First-principles data

ZnNiRuY2 in Imm2 by r2SCAN+rVV10 => formation energy per atom -0.42 eV per atom
ZnRh2Ti in Pmmm by HSE06 => calculated band-gap energy 0.00 eV
Al8CdMgSr2 in Immm by SevenNet-l3i5 (machine-learned potential) => bulk modulus B_0 49 GPa
AlClIBr in P1 by r2SCAN+D3(BJ) => average distance d_avg from I to the 2 nearest atoms 2.708 angstrom
CoCrLa2O6 in R-3 by HSE06 => harmonic mean of the directional hole effective masses 2.538 mₑ, max. Γ phonon freq. (computed cell) 729.2 cm-1, maximum local spin moment 3.179 μB, energy of mixing ΔE_mix (reference states: LaCoO3 and LaCrO3, both in space group R-3c) 3.209 meV/atom
FeV2 in P-3m1 by MACE-MPA-0 (machine-learned potential) => formation energy per atom -0.14 eV per atom
CdNi4Yb in F-43m, -2% biaxial strain in the (111) plane by PBEsol (remark: without LO-TO splitting) => highest phonon wavenumber at q = 0 (without LO–TO splitting) 337 cm-1
Al3InP3Sb in Amm2, on the lattice of GaAl3P3Sb by SOGGA => lowest optical-branch frequency at the BZ center (negative for an imaginary mode) -42.75 cm-1
Al4Rh3Ru in Pmmm by OFR2 => formation energy per atom -1.01 eV per atom
RhV in P4/mmm by r2SCAN+rVV10 => formation energy per atom -0.40 eV per atom
palladium monogermanide (PdGe) in P2_13, at 10 GPa by optB88-vdW (remark: without LO-TO splitting) => highest phonon wavenumber at q = 0 (without LO–TO splitting) 195 cm-1
Ti4Ru3Al in P4/mmm by PET-OMAD-S (machine-learned potential) (remark: without LO-TO splitting) => highest phonon wavenumber at q = 0 (without LO–TO splitting) 347 cm-1
Co4CuFeSc2C2 in I4/mmm, at 8 GPa by PBEsol => DOS within ~0.2 eV of E_F 0.567 states/eV per atom
Ga2RhRu in P4/mmm by PET-OMat-S (machine-learned potential) => volume 13.9 Å3/atom
Ga3In3Sb2P4 in Cm, +0.8% biaxial strain in the (001) plane by r2SCAN => distance from Sb to its farthest first-shell neighbor 2.829 angstrom, strain perpendicular to the (001) plane -0.625 %
ScNi4Cu in F-43m, at 6 GPa by HISS (remark: without LO-TO splitting) => highest phonon wavenumber at q = 0 (without LO–TO splitting) 423 cm-1